formula  space group  experiment  theory  remark  formation enthalpy [eV/atom]
CoAu4Cu5  P3m1, trigonal  -  SOGGA  -  0.13
MgYPd  P-62m, hexagonal  -  r²SCAN  -  -0.71
KNiSbBr2Cl4  C2, monoclinic  -  HSE  -  -1.21
ScAl6BN8  P3m1, trigonal  -  GGA-PBEsol  -  -1.30
ordered FrZn0.5Cd0.5As  P-6m2, hexagonal  -  r2SCAN+D4+SOC  -  -0.47
TaRhAuZn  I-4m2, tetragonal  -  OFR2  doubtful: it includes the strain energy of another functional's geometry  -0.21
Ni2CoSn  F-43m, cubic  -  SCAN  doubtful: it includes the strain energy of another functional's geometry  -0.04
Ni4Ag  I4/m  -  SOGGA  -  0.18
Sc2Rh4ZnPb  R-3m, rhombohedral  -  PET-OMat-S (machine-learned potential)  -  -0.69
reidite (zirconium(IV) silicate)  I41/a, tetragonal  ZrSiO4 (phase not stated): formation enthalpy -484 kcal/mol (298 K)  HSE  -  -3.26
Sr2LiAgIn4Pb2  Amm2, orthorhombic  -  r2SCAN+SOC  -  -0.43
CaB2Se4  I4/m, tetragonal  -  r²SCAN  -  -0.70
Zn7S2Se2Te3  R3m, rhombohedral  -  GGA-PBEsol  -  -0.54
Fe2CoMn3Ni2  R3m, rhombohedral  -  r²SCAN  doubtful  0.10
Ru5Co7  P3m1, trigonal  -  PET-OMat-S (machine-learned potential)  -  0.11
Sr2HfSbO6  P21/c  -  GGA-PBEsol  -  -2.77
Hg5ZnSe5Te  Pmm2  -  GGA-PBEsol  -  -0.24
C10H24P2O4  C2/m, monoclinic  -  HSE06+D3(BJ)  doubtful: it includes the strain energy of another functional's geometry  -0.31
PuIn3  Pm-3m, cubic  -  LDA  -  -0.34
barium titanium trisulfide  P3m1, trigonal  -  LAK  -  -1.54
NiAs-type PtSn  P63/mmc, hexagonal  formation enthalpy -117 kJ/mol (NiAs type, 298 K)  AM05  -  -0.58
ordered SrMg0.5Hg0.5As2  I-4m2, tetragonal  -  PET-MAD-S 1.6 (machine-learned potential)  -  -0.79
Ru3Ni5  Cmmm, orthorhombic  -  r²SCAN  -  0.17
Fe2Pt3Co7  C2/m, monoclinic  -  GGA-PBEsol  -  -0.07